Computed values

monoclinic PdCsTe (No. 14) | r²SCAN+rVV10 | magnetization M: 0.00 Bohr magnetons per atom
rhombohedral Pt4LaK (No. 166) | r²SCAN+rVV10 | magnetization M: 0.00 Bohr magnetons per atom
PbCl2-type barium chlorobromide | r²SCAN+rVV10 | magnetization M: 0.00 Bohr magnetons per atom
monoclinic UAcO4 (No. 12) | r2SCAN meta-GGA (remark: the magnetic order is undecided) | magnetization M: 0.17 Bohr magnetons per atom
rhombohedral ZrKSe2 (No. 166) | r2SCAN meta-GGA | magnetization M: 0.00 Bohr magnetons per atom
cubic Pa3Sb (No. 221) | DFT (PBE) | magnetization M: 0.00 Bohr magnetons per atom
Eu2NF2 (P3m1) | r2SCAN meta-GGA | magnetization M: 2.60 Bohr magnetons per atom
BaRh2 (P4332) | r2SCAN meta-GGA | magnetization M: 0.00 Bohr magnetons per atom
trigonal Sn2CaN2 (No. 164) | r²SCAN+rVV10 | magnetization M: 0.00 Bohr magnetons per atom
K2ZnO2 (Ibam) | r²SCAN+rVV10 | magnetization M: 0.00 Bohr magnetons per atom
orthorhombic potassium trichloride (No. 58) | r²SCAN+rVV10 | magnetization M: 0.00 Bohr magnetons per atom
orthorhombic Be9Te6Se2Br2 (No. 25) | r²SCAN+rVV10 | magnetization M: 0.00 Bohr magnetons per atom